Relaxed structures from a DFT study of an adlayer of atomic Al on Al/Ru-terminated RuAl(110)

They can include metastable forms and reference structures, such as a clean host or a free molecule. Learned potentials proposed many of the starting structures, and made any amorphous part.

A slab (Al33Ru32), relaxed in rev-vdW-DF2 with the first 32 atoms held:
65
Lattice="10.3674 0 0 -3.4558 9.7744 0 0 0 22.5" pbc="T T F"
Ru 0.864 1.222 6
Al 3.456 1.222 6
Ru 6.048 1.222 6
Al 8.639 1.222 6
Al 0 3.665 6
Ru 2.592 3.665 6
Al 5.184 3.665 6
Ru 7.776 3.665 6
Ru -0.864 6.109 6
Al 1.728 6.109 6
Ru 4.32 6.109 6
Al 6.912 6.109 6
Al -1.728 8.553 6
Ru 0.864 8.553 6
Al 3.456 8.553 6
Ru 6.048 8.553 6
Al 0 0 8.116
Ru 2.592 0 8.116
Al 5.184 0 8.116
Ru 7.776 0 8.116
Ru -0.864 2.444 8.116
Al 1.728 2.444 8.116
Ru 4.32 2.444 8.116
Al 6.912 2.444 8.116
Al -1.728 4.887 8.116
Ru 0.864 4.887 8.116
Al 3.456 4.887 8.116
Ru 6.048 4.887 8.116
Ru -2.592 7.331 8.116
Al 0 7.331 8.116
Ru 2.592 7.331 8.116
Al 5.184 7.331 8.116
Ru 0.862 1.222 10.209
Al 3.455 1.222 10.213
Ru 6.049 1.222 10.209
Al 8.639 1.222 10.213
Al -0.006 3.658 10.198
Ru 2.593 3.665 10.214
Al 5.188 3.662 10.211
Ru 7.776 3.664 10.209
Ru -0.866 6.111 10.214
Al 1.727 6.109 10.249
Ru 4.321 6.108 10.214
Al 6.911 6.109 10.213
Al -1.733 8.556 10.211
Ru 0.862 8.554 10.214
Al 3.461 8.561 10.198
Ru 6.047 8.555 10.209
Ru 2.58 0.002 12.3
Al 5.173 0.014 12.347
Al 10.358 0.007 12.34
Ru -0.862 2.448 12.3
Al 1.737 2.431 12.347
Ru 4.33 2.442 12.3
Al 6.92 2.438 12.34
Al 3.457 4.886 12.299
Ru 6.052 4.878 12.3
Al 8.623 4.892 12.347
Al -0.003 7.333 12.3
Al 5.198 7.327 12.347
Ru 7.769 7.341 12.3
Ru 4.316 9.771 12.3
Ru 0.826 4.836 12.35
Ru 2.627 7.383 12.35
Al 1.727 6.11 14.191

A slab (Al33Ru32), relaxed in rev-vdW-DF2 with the first 32 atoms held:
65
Lattice="10.3674 0 0 -3.4558 9.7744 0 0 0 22.5" pbc="T T F"
Ru 0.864 1.222 6
Al 3.456 1.222 6
Ru 6.048 1.222 6
Al 8.639 1.222 6
Al 0 3.665 6
Ru 2.592 3.665 6
Al 5.184 3.665 6
Ru 7.776 3.665 6
Ru -0.864 6.109 6
Al 1.728 6.109 6
Ru 4.32 6.109 6
Al 6.912 6.109 6
Al -1.728 8.553 6
Ru 0.864 8.553 6
Al 3.456 8.553 6
Ru 6.048 8.553 6
Al 0 0 8.116
Ru 2.592 0 8.116
Al 5.184 0 8.116
Ru 7.776 0 8.116
Ru -0.864 2.444 8.116
Al 1.728 2.444 8.116
Ru 4.32 2.444 8.116
Al 6.912 2.444 8.116
Al -1.728 4.887 8.116
Ru 0.864 4.887 8.116
Al 3.456 4.887 8.116
Ru 6.048 4.887 8.116
Ru -2.592 7.331 8.116
Al 0 7.331 8.116
Ru 2.592 7.331 8.116
Al 5.184 7.331 8.116
Ru 0.865 1.221 10.218
Al 3.465 1.224 10.245
Ru 6.048 1.222 10.218
Al 8.632 1.22 10.246
Al 0.01 3.661 10.21
Ru 2.599 3.661 10.216
Al 5.185 3.657 10.246
Ru 7.797 3.695 10.168
Ru -0.863 6.109 10.211
Al 1.735 6.102 10.209
Ru 4.321 6.109 10.218
Al 6.906 6.117 10.209
Ru 0.844 8.524 10.167
Al -1.737 8.555 10.209
Al 3.455 8.561 10.246
Ru 6.041 8.557 10.215
Al 7.01 2.586 12.21
Al 1.627 9.633 12.21
Ru -0.803 2.472 12.316
Al -1.714 4.907 12.341
Ru 0.885 4.874 12.297
Ru 6.053 4.955 12.314
Al -0.013 7.312 12.341
Ru 2.586 7.263 12.315
Ru 7.756 7.346 12.297
Ru -0.927 9.747 12.313
Al 10.297 0.016 12.356
Al 1.795 2.429 12.357
Al 3.494 4.827 12.355
Al 5.146 7.391 12.357
Ru 7.663 0.079 12.451
Ru 4.43 2.364 12.45
Al 6.046 1.223 14.138

A slab (Al36Ru32), relaxed in rev-vdW-DF2 with the first 32 atoms held:
68
Lattice="10.3674 0 0 -3.4558 9.7744 0 0 0 22.5" pbc="T T F"
Ru 0.864 1.222 6
Al 3.456 1.222 6
Ru 6.048 1.222 6
Al 8.639 1.222 6
Al 0 3.665 6
Ru 2.592 3.665 6
Al 5.184 3.665 6
Ru 7.776 3.665 6
Ru -0.864 6.109 6
Al 1.728 6.109 6
Ru 4.32 6.109 6
Al 6.912 6.109 6
Al -1.728 8.553 6
Ru 0.864 8.553 6
Al 3.456 8.553 6
Ru 6.048 8.553 6
Al 0 0 8.116
Ru 2.592 0 8.116
Al 5.184 0 8.116
Ru 7.776 0 8.116
Ru -0.864 2.444 8.116
Al 1.728 2.444 8.116
Ru 4.32 2.444 8.116
Al 6.912 2.444 8.116
Al -1.728 4.887 8.116
Ru 0.864 4.887 8.116
Al 3.456 4.887 8.116
Ru 6.048 4.887 8.116
Ru -2.592 7.331 8.116
Al 0 7.331 8.116
Ru 2.592 7.331 8.116
Al 5.184 7.331 8.116
Ru 0.859 1.225 10.21
Al 3.456 1.222 10.213
Ru 6.052 1.219 10.21
Al 8.639 1.222 10.23
Al 0 3.666 10.231
Ru 2.587 3.669 10.21
Al 5.184 3.665 10.213
Ru 7.78 3.662 10.21
Ru -0.859 6.106 10.21
Al 1.728 6.109 10.231
Ru 4.315 6.112 10.21
Al 6.912 6.109 10.213
Ru 0.869 8.549 10.21
Al -1.728 8.553 10.213
Al 3.456 8.553 10.23
Ru 6.043 8.556 10.21
Ru 2.592 0 12.305
Al 5.156 0.02 12.297
Al 1.756 2.424 12.297
Ru 4.32 2.444 12.305
Al 6.883 2.464 12.296
Al 3.484 4.867 12.297
Ru 6.048 4.887 12.305
Al 8.611 4.907 12.297
Ru -2.592 7.331 12.305
Al 5.212 7.311 12.297
Al -0.028 7.351 12.297
Al -3.427 9.754 12.297
Ru 7.776 0 12.428
Ru -0.864 2.443 12.427
Ru 0.864 4.887 12.43
Ru 2.592 7.331 12.428
Al 8.639 1.223 14.339
Al -0.003 3.664 14.339
Al 1.728 6.111 14.339
Al 3.455 8.553 14.339

A slab (Al36Ru32), relaxed in rev-vdW-DF2 with the first 32 atoms held:
68
Lattice="10.3674 0 0 -3.4558 9.7744 0 0 0 22.5" pbc="T T F"
Ru 0.864 1.222 6
Al 3.456 1.222 6
Ru 6.048 1.222 6
Al 8.639 1.222 6
Al 0 3.665 6
Ru 2.592 3.665 6
Al 5.184 3.665 6
Ru 7.776 3.665 6
Ru -0.864 6.109 6
Al 1.728 6.109 6
Ru 4.32 6.109 6
Al 6.912 6.109 6
Al -1.728 8.553 6
Ru 0.864 8.553 6
Al 3.456 8.553 6
Ru 6.048 8.553 6
Al 0 0 8.116
Ru 2.592 0 8.116
Al 5.184 0 8.116
Ru 7.776 0 8.116
Ru -0.864 2.444 8.116
Al 1.728 2.444 8.116
Ru 4.32 2.444 8.116
Al 6.912 2.444 8.116
Al -1.728 4.887 8.116
Ru 0.864 4.887 8.116
Al 3.456 4.887 8.116
Ru 6.048 4.887 8.116
Ru -2.592 7.331 8.116
Al 0 7.331 8.116
Ru 2.592 7.331 8.116
Al 5.184 7.331 8.116
Ru 0.856 1.234 10.219
Al 3.456 1.218 10.199
Ru 6.035 1.226 10.212
Al 8.622 1.202 10.234
Al 0.016 3.685 10.234
Ru 2.604 3.661 10.212
Al 5.183 3.67 10.199
Ru 7.784 3.654 10.219
Ru -0.873 6.121 10.219
Al 1.728 6.104 10.199
Ru 4.308 6.114 10.212
Al 6.895 6.09 10.234
Ru 0.876 8.548 10.212
Ru 6.056 8.54 10.219
Al -1.711 8.573 10.234
Al 3.456 8.557 10.199
Al -0.001 0 12.265
Ru 4.319 2.443 12.284
Al 6.891 2.429 12.318
Al 1.747 2.458 12.318
Al -1.727 4.887 12.266
Al 0.02 7.346 12.317
Ru 2.592 7.331 12.284
Al 5.165 7.316 12.318
Ru 2.634 0.045 12.363
Al 5.184 0 12.369
Ru -0.864 2.443 12.389
Ru 6.007 4.844 12.362
Ru 0.905 4.931 12.363
Al 3.456 4.887 12.37
Ru -2.592 7.331 12.389
Ru 4.278 9.73 12.363
Al 8.618 1.126 14.238
Al 0.021 3.761 14.238
Al 6.89 6.014 14.238
Al -1.707 8.649 14.237

A slab (Al36Ru32), relaxed in rev-vdW-DF2 with the first 32 atoms held:
68
Lattice="10.3674 0 0 -3.4558 9.7744 0 0 0 22.5" pbc="T T F"
Ru 0.864 1.222 6
Al 3.456 1.222 6
Ru 6.048 1.222 6
Al 8.639 1.222 6
Al 0 3.665 6
Ru 2.592 3.665 6
Al 5.184 3.665 6
Ru 7.776 3.665 6
Ru -0.864 6.109 6
Al 1.728 6.109 6
Ru 4.32 6.109 6
Al 6.912 6.109 6
Al -1.728 8.553 6
Ru 0.864 8.553 6
Al 3.456 8.553 6
Ru 6.048 8.553 6
Al 0 0 8.116
Ru 2.592 0 8.116
Al 5.184 0 8.116
Ru 7.776 0 8.116
Ru -0.864 2.444 8.116
Al 1.728 2.444 8.116
Ru 4.32 2.444 8.116
Al 6.912 2.444 8.116
Al -1.728 4.887 8.116
Ru 0.864 4.887 8.116
Al 3.456 4.887 8.116
Ru 6.048 4.887 8.116
Ru -2.592 7.331 8.116
Al 0 7.331 8.116
Ru 2.592 7.331 8.116
Al 5.184 7.331 8.116
Ru 0.863 1.228 10.215
Al 3.456 1.222 10.214
Ru 6.049 1.215 10.215
Al 8.64 1.222 10.22
Al 0.015 3.674 10.233
Ru 2.598 3.666 10.209
Al 5.18 3.658 10.193
Ru 7.788 3.665 10.219
Ru -0.862 6.11 10.213
Al 1.728 6.109 10.201
Ru 4.318 6.107 10.213
Al 6.912 6.109 10.246
Al 3.441 8.543 10.233
Al -1.724 8.56 10.193
Ru 0.858 8.552 10.209
Ru 6.035 8.553 10.219
Al 1.768 2.445 12.305
Ru 4.329 2.453 12.297
Al 6.903 2.455 12.298
Ru 6.007 4.832 12.342
Al -1.726 4.91 12.274
Al 5.182 7.308 12.274
Ru -2.551 7.385 12.342
Al -3.447 9.762 12.297
Ru -0.872 9.764 12.297
Al 1.688 9.772 12.305
Ru 7.757 0.009 12.404
Ru -0.845 2.434 12.406
Ru 0.897 4.907 12.36
Al 3.451 4.893 12.382
Al 0.005 7.324 12.382
Ru 2.559 7.311 12.36
Al 6.912 6.109 14.172
Al 8.639 1.22 14.279
Al 0.053 3.76 14.26
Al 3.404 8.458 14.26

A slab (Al36Ru32), relaxed in rev-vdW-DF2 with the first 32 atoms held:
68
Lattice="10.3674 0 0 -3.4558 9.7744 0 0 0 22.5" pbc="T T F"
Ru 0.864 1.222 6
Al 3.456 1.222 6
Ru 6.048 1.222 6
Al 8.639 1.222 6
Al 0 3.665 6
Ru 2.592 3.665 6
Al 5.184 3.665 6
Ru 7.776 3.665 6
Ru -0.864 6.109 6
Al 1.728 6.109 6
Ru 4.32 6.109 6
Al 6.912 6.109 6
Al -1.728 8.553 6
Ru 0.864 8.553 6
Al 3.456 8.553 6
Ru 6.048 8.553 6
Al 0 0 8.116
Ru 2.592 0 8.116
Al 5.184 0 8.116
Ru 7.776 0 8.116
Ru -0.864 2.444 8.116
Al 1.728 2.444 8.116
Ru 4.32 2.444 8.116
Al 6.912 2.444 8.116
Al -1.728 4.887 8.116
Ru 0.864 4.887 8.116
Al 3.456 4.887 8.116
Ru 6.048 4.887 8.116
Ru -2.592 7.331 8.116
Al 0 7.331 8.116
Ru 2.592 7.331 8.116
Al 5.184 7.331 8.116
Ru 0.853 1.227 10.219
Ru 6.043 1.214 10.212
Al 8.628 1.205 10.236
Al -0.008 3.671 10.218
Ru 2.583 3.674 10.219
Al 5.187 3.67 10.192
Ru 7.776 3.658 10.216
Ru -0.857 6.111 10.216
Al 1.74 6.126 10.236
Ru 4.327 6.108 10.207
Al 6.913 6.108 10.217
Al -1.731 8.548 10.192
Al 3.463 8.548 10.198
Ru 6.051 8.546 10.207
Ru 0.869 8.56 10.212
Al 3.454 1.223 10.252
Al 5.174 0.007 12.336
Al 1.75 2.428 12.262
Al 6.896 2.409 12.309
Ru 4.356 2.508 12.347
Al 3.463 4.91 12.305
Ru 6.038 4.864 12.297
Al 8.597 4.917 12.299
Ru -2.574 7.348 12.297
Al 0.028 7.357 12.309
Ru -0.912 9.719 12.347
Al 6.893 9.76 12.305
Ru 9.491 2.461 12.401
Ru 0.843 4.893 12.401
Al 5.223 7.303 12.365
Ru 2.643 7.364 12.368
Ru 4.306 9.715 12.368
Al 3.429 1.241 14.179
Al 8.582 1.139 14.256
Al 0.036 3.64 14.283
Al 1.787 6.191 14.256

A slab (Al38Ru32), relaxed in rev-vdW-DF2 with the first 32 atoms held:
70
Lattice="10.3674 0 0 -3.4558 9.7744 0 0 0 22.5" pbc="T T F"
Ru 0.864 1.222 6
Al 3.456 1.222 6
Ru 6.048 1.222 6
Al 8.639 1.222 6
Al 0 3.665 6
Ru 2.592 3.665 6
Al 5.184 3.665 6
Ru 7.776 3.665 6
Ru -0.864 6.109 6
Al 1.728 6.109 6
Ru 4.32 6.109 6
Al 6.912 6.109 6
Al -1.728 8.553 6
Ru 0.864 8.553 6
Al 3.456 8.553 6
Ru 6.048 8.553 6
Al 0 0 8.116
Ru 2.592 0 8.116
Al 5.184 0 8.116
Ru 7.776 0 8.116
Ru -0.864 2.444 8.116
Al 1.728 2.444 8.116
Ru 4.32 2.444 8.116
Al 6.912 2.444 8.116
Al -1.728 4.887 8.116
Ru 0.864 4.887 8.116
Al 3.456 4.887 8.116
Ru 6.048 4.887 8.116
Ru -2.592 7.331 8.116
Al 0 7.331 8.116
Ru 2.592 7.331 8.116
Al 5.184 7.331 8.116
Ru 0.86 1.23 10.207
Al 3.46 1.228 10.203
Ru 6.047 1.222 10.211
Al 8.635 1.219 10.23
Al 0.004 3.669 10.23
Ru 2.592 3.665 10.211
Al 5.179 3.659 10.203
Ru 7.779 3.658 10.207
Ru -0.867 6.112 10.226
Al 1.726 6.104 10.23
Ru 4.311 6.11 10.207
Al 6.899 6.092 10.231
Al -1.716 8.57 10.231
Ru 0.872 8.552 10.207
Al 3.457 8.558 10.23
Ru 6.05 8.551 10.226
Al 0.025 0.008 12.267
Al 5.171 0.015 12.312
Al 1.745 2.438 12.312
Ru 4.319 2.444 12.304
Al 6.893 2.45 12.312
Al 3.467 4.873 12.312
Al 8.613 4.88 12.267
Al 5.184 7.305 12.267
Al -0.002 7.358 12.267
Ru 2.626 0.049 12.36
Ru 7.77 0.004 12.425
Ru -0.865 2.444 12.413
Ru 6.013 4.839 12.36
Ru 0.868 4.884 12.426
Ru -2.592 7.331 12.39
Ru 2.591 7.331 12.413
Al 6.858 6.035 14.246
Al -1.676 8.628 14.246
Al 8.698 1.187 14.338
Al -0.059 3.7 14.338
Al 1.676 6.153 14.338
Al 3.508 8.509 14.338

A slab (Al38Ru32), relaxed in rev-vdW-DF2 with the first 32 atoms held:
70
Lattice="10.3674 0 0 -3.4558 9.7744 0 0 0 22.5" pbc="T T F"
Ru 0.864 1.222 6
Al 3.456 1.222 6
Ru 6.048 1.222 6
Al 8.639 1.222 6
Al 0 3.665 6
Ru 2.592 3.665 6
Al 5.184 3.665 6
Ru 7.776 3.665 6
Ru -0.864 6.109 6
Al 1.728 6.109 6
Ru 4.32 6.109 6
Al 6.912 6.109 6
Al -1.728 8.553 6
Ru 0.864 8.553 6
Al 3.456 8.553 6
Ru 6.048 8.553 6
Al 0 0 8.116
Ru 2.592 0 8.116
Al 5.184 0 8.116
Ru 7.776 0 8.116
Ru -0.864 2.444 8.116
Al 1.728 2.444 8.116
Ru 4.32 2.444 8.116
Al 6.912 2.444 8.116
Al -1.728 4.887 8.116
Ru 0.864 4.887 8.116
Al 3.456 4.887 8.116
Ru 6.048 4.887 8.116
Ru -2.592 7.331 8.116
Al 0 7.331 8.116
Ru 2.592 7.331 8.116
Al 5.184 7.331 8.116
Ru 0.862 1.227 10.215
Al 3.455 1.222 10.248
Ru 6.049 1.218 10.214
Al 8.639 1.222 10.232
Al -0.001 3.666 10.231
Ru 2.586 3.666 10.215
Al 5.183 3.666 10.18
Ru 7.78 3.666 10.214
Ru -0.863 6.105 10.214
Al 1.727 6.109 10.232
Ru 4.318 6.114 10.215
Al 6.911 6.109 10.248
Al -1.728 8.553 10.18
Ru 0.868 8.553 10.214
Al 3.455 8.553 10.23
Ru 6.042 8.553 10.215
Al 5.155 0.021 12.277
Al 10.363 0.003 12.311
Al 1.755 2.424 12.278
Al 6.915 2.441 12.311
Ru 4.36 2.502 12.35
Ru 6.006 4.83 12.35
Al 3.451 4.891 12.311
Al 8.61 4.908 12.277
Al 0.003 7.329 12.311
Al 5.211 7.311 12.277
Ru -2.552 7.389 12.35
Ru -0.859 2.453 12.419
Ru 0.856 4.879 12.42
Ru 2.597 7.341 12.419
Ru -0.905 9.717 12.35
Ru 4.313 9.766 12.419
Al 3.457 1.222 14.19
Al 6.911 6.109 14.19
Al 8.638 1.223 14.33
Al -0.002 3.667 14.349
Al 1.727 6.11 14.33
Al 3.454 8.554 14.349

A slab (Al38Ru32), relaxed in rev-vdW-DF2 with the first 32 atoms held:
70
Lattice="10.3674 0 0 -3.4558 9.7744 0 0 0 22.5" pbc="T T F"
Ru 0.864 1.222 6
Al 3.456 1.222 6
Ru 6.048 1.222 6
Al 8.639 1.222 6
Al 0 3.665 6
Ru 2.592 3.665 6
Al 5.184 3.665 6
Ru 7.776 3.665 6
Ru -0.864 6.109 6
Al 1.728 6.109 6
Ru 4.32 6.109 6
Al 6.912 6.109 6
Al -1.728 8.553 6
Ru 0.864 8.553 6
Al 3.456 8.553 6
Ru 6.048 8.553 6
Al 0 0 8.116
Ru 2.592 0 8.116
Al 5.184 0 8.116
Ru 7.776 0 8.116
Ru -0.864 2.444 8.116
Al 1.728 2.444 8.116
Ru 4.32 2.444 8.116
Al 6.912 2.444 8.116
Al -1.728 4.887 8.116
Ru 0.864 4.887 8.116
Al 3.456 4.887 8.116
Ru 6.048 4.887 8.116
Ru -2.592 7.331 8.116
Al 0 7.331 8.116
Ru 2.592 7.331 8.116
Al 5.184 7.331 8.116
Ru 0.854 1.228 10.213
Al 3.443 1.205 10.233
Ru 6.04 1.212 10.219
Al 8.637 1.224 10.216
Al 0.012 3.682 10.233
Ru 2.601 3.659 10.213
Al 5.186 3.664 10.216
Ru 7.783 3.676 10.219
Ru -0.859 6.117 10.209
Al 1.73 6.108 10.202
Ru 4.328 6.103 10.213
Al 6.923 6.126 10.234
Ru 0.859 8.546 10.209
Al 3.444 8.536 10.233
Al -1.731 8.555 10.202
Ru 6.039 8.559 10.214
Al 6.911 2.444 12.243
Al 1.728 2.443 12.273
Al -1.7 4.928 12.279
Al 3.445 4.895 12.328
Al 5.184 7.331 12.273
Al 1.699 9.734 12.279
Al -3.446 9.767 12.328
Ru 7.77 0.004 12.392
Ru 4.324 2.44 12.392
Ru 9.498 2.448 12.392
Ru 0.892 4.922 12.366
Ru 6.052 4.884 12.393
Al 0 7.331 12.419
Ru 2.568 7.293 12.366
Ru -2.569 7.37 12.365
Ru -0.892 9.74 12.366
Al 3.39 1.149 14.259
Al 8.577 1.266 14.277
Al 5.24 3.625 14.277
Al 0.067 3.737 14.259
Al 6.958 6.196 14.259
Al 3.411 8.466 14.259

A slab (Al38Ru32), relaxed in rev-vdW-DF2 with the first 32 atoms held:
70
Lattice="10.3674 0 0 -3.4558 9.7744 0 0 0 22.5" pbc="T T F"
Ru 0.864 1.222 6
Al 3.456 1.222 6
Ru 6.048 1.222 6
Al 8.639 1.222 6
Al 0 3.665 6
Ru 2.592 3.665 6
Al 5.184 3.665 6
Ru 7.776 3.665 6
Ru -0.864 6.109 6
Al 1.728 6.109 6
Ru 4.32 6.109 6
Al 6.912 6.109 6
Al -1.728 8.553 6
Ru 0.864 8.553 6
Al 3.456 8.553 6
Ru 6.048 8.553 6
Al 0 0 8.116
Ru 2.592 0 8.116
Al 5.184 0 8.116
Ru 7.776 0 8.116
Ru -0.864 2.444 8.116
Al 1.728 2.444 8.116
Ru 4.32 2.444 8.116
Al 6.912 2.444 8.116
Al -1.728 4.887 8.116
Ru 0.864 4.887 8.116
Al 3.456 4.887 8.116
Ru 6.048 4.887 8.116
Ru -2.592 7.331 8.116
Al 0 7.331 8.116
Ru 2.592 7.331 8.116
Al 5.184 7.331 8.116
Ru 0.862 1.221 10.22
Al 3.465 1.243 10.236
Ru 6.047 1.221 10.208
Al 8.628 1.201 10.235
Ru 7.777 3.649 10.214
Al -0.002 3.666 10.214
Ru 2.587 3.681 10.214
Al 5.182 3.665 10.202
Ru -0.865 6.109 10.22
Al 1.737 6.13 10.236
Ru 4.319 6.108 10.208
Al 6.9 6.088 10.235
Ru 6.049 8.536 10.214
Al -1.73 8.553 10.213
Ru 0.859 8.568 10.214
Al 3.454 8.552 10.202
Al 5.193 0.028 12.334
Al 6.898 2.414 12.335
Al 1.753 2.456 12.263
Al 3.465 4.916 12.334
Al 8.609 4.873 12.263
Al 0.025 7.343 12.262
Al 5.17 7.301 12.335
Al 6.881 9.76 12.263
Ru 2.579 -0.001 12.389
Ru -0.857 2.442 12.389
Ru 4.34 2.491 12.373
Ru 6.023 4.84 12.372
Ru 0.851 4.887 12.39
Ru -2.585 7.329 12.389
Ru 2.612 7.378 12.373
Ru 4.295 9.727 12.372
Al 8.623 1.12 14.261
Al 3.468 1.321 14.259
Al -0.001 3.663 14.278
Al 6.896 6.007 14.261
Al 1.739 6.208 14.259
Al -1.729 8.55 14.278

A slab (Al40Ru32), relaxed in rev-vdW-DF2 with the first 32 atoms held:
72
Lattice="10.3674 0 0 -3.4558 9.7744 0 0 0 22.5" pbc="T T F"
Ru 0.864 1.222 6
Al 3.456 1.222 6
Ru 6.048 1.222 6
Al 8.639 1.222 6
Al 0 3.665 6
Ru 2.592 3.665 6
Al 5.184 3.665 6
Ru 7.776 3.665 6
Ru -0.864 6.109 6
Al 1.728 6.109 6
Ru 4.32 6.109 6
Al 6.912 6.109 6
Al -1.728 8.553 6
Ru 0.864 8.553 6
Al 3.456 8.553 6
Ru 6.048 8.553 6
Al 0 0 8.116
Ru 2.592 0 8.116
Al 5.184 0 8.116
Ru 7.776 0 8.116
Ru -0.864 2.444 8.116
Al 1.728 2.444 8.116
Ru 4.32 2.444 8.116
Al 6.912 2.444 8.116
Al -1.728 4.887 8.116
Ru 0.864 4.887 8.116
Al 3.456 4.887 8.116
Ru 6.048 4.887 8.116
Ru -2.592 7.331 8.116
Al 0 7.331 8.116
Ru 2.592 7.331 8.116
Al 5.184 7.331 8.116
Ru 0.863 1.222 10.215
Al 3.455 1.222 10.224
Ru 6.047 1.222 10.215
Al 8.638 1.222 10.224
Al -0.001 3.666 10.225
Ru 2.591 3.666 10.216
Al 5.183 3.666 10.225
Ru 7.775 3.666 10.215
Ru -0.865 6.109 10.215
Al 1.727 6.109 10.225
Ru 4.319 6.109 10.215
Al 6.91 6.11 10.224
Al -1.729 8.553 10.224
Ru 0.863 8.553 10.215
Al 3.455 8.553 10.224
Ru 6.047 8.553 10.215
Al 5.182 0.001 12.269
Al 10.366 0.001 12.269
Al 1.726 2.444 12.27
Al 6.91 2.444 12.269
Al -1.729 4.888 12.269
Al 3.454 4.888 12.27
Al -0.001 7.331 12.269
Al 5.183 7.332 12.269
Ru 2.59 0.001 12.418
Ru 7.774 0.001 12.418
Ru 4.318 2.444 12.418
Ru 9.502 2.444 12.418
Ru 0.862 4.888 12.419
Ru 6.046 4.888 12.418
Ru 2.59 7.332 12.417
Ru 7.774 7.332 12.418
Al 3.456 1.22 14.335
Al 8.639 1.221 14.335
Al -0.001 3.664 14.335
Al 5.184 3.664 14.335
Al 1.729 6.111 14.335
Al 6.913 6.108 14.335
Al -1.727 8.552 14.335
Al 3.455 8.552 14.335

A slab (Al40Ru32), relaxed in rev-vdW-DF2 with the first 32 atoms held:
72
Lattice="10.3674 0 0 -3.4558 9.7744 0 0 0 22.5" pbc="T T F"
Ru 0.864 1.222 6
Al 3.456 1.222 6
Ru 6.048 1.222 6
Al 8.639 1.222 6
Al 0 3.665 6
Ru 2.592 3.665 6
Al 5.184 3.665 6
Ru 7.776 3.665 6
Ru -0.864 6.109 6
Al 1.728 6.109 6
Ru 4.32 6.109 6
Al 6.912 6.109 6
Al -1.728 8.553 6
Ru 0.864 8.553 6
Al 3.456 8.553 6
Ru 6.048 8.553 6
Al 0 0 8.116
Ru 2.592 0 8.116
Al 5.184 0 8.116
Ru 7.776 0 8.116
Ru -0.864 2.444 8.116
Al 1.728 2.444 8.116
Ru 4.32 2.444 8.116
Al 6.912 2.444 8.116
Al -1.728 4.887 8.116
Ru 0.864 4.887 8.116
Al 3.456 4.887 8.116
Ru 6.048 4.887 8.116
Ru -2.592 7.331 8.116
Al 0 7.331 8.116
Ru 2.592 7.331 8.116
Al 5.184 7.331 8.116
Ru 0.867 1.227 10.217
Al 3.468 1.221 10.237
Ru 6.051 1.223 10.225
Al 8.639 1.223 10.224
Ru 2.579 3.648 10.184
Al -0.005 3.677 10.237
Al 5.191 3.661 10.222
Ru 7.775 3.662 10.225
Ru -0.863 6.113 10.225
Al 1.722 6.114 10.223
Ru 4.332 6.126 10.184
Al 6.916 6.097 10.236
Ru 6.044 8.548 10.217
Al -1.727 8.553 10.224
Ru 0.86 8.551 10.225
Al 3.442 8.552 10.236
Al 3.457 4.887 12.115
Al -0.001 0.001 12.239
Al 5.183 0 12.291
Al 1.74 2.461 12.259
Al 6.901 2.452 12.319
Al -1.728 4.886 12.29
Al 0.01 7.324 12.319
Al 5.171 7.313 12.258
Ru 7.774 0 12.413
Ru -0.865 2.444 12.417
Ru 4.328 2.469 12.446
Ru 0.886 4.904 12.448
Ru 6.027 4.872 12.447
Ru -2.591 7.33 12.412
Ru 2.583 7.306 12.449
Ru -0.864 9.773 12.418
Al 8.752 1.138 14.319
Al 3.408 1.274 14.322
Al 0.066 3.637 14.323
Al 6.849 6.14 14.323
Al 3.507 8.503 14.323
Al -1.85 8.633 14.319
Al 4.613 4.07 14.398
Al 2.311 5.696 14.4
